C14H26Mo2N3NaO17 (P1) by r2SCAN+U+rVV10 -> N 2p orbital occupancy per atom 3.4, normalized first moment of the occupied N 2p projected density of states about the VBM -4.87 eV, H 1s orbital occupancy per atom 0.6, normalized first moment of the occupied H 1s projected density of states about the VBM -5.82 eV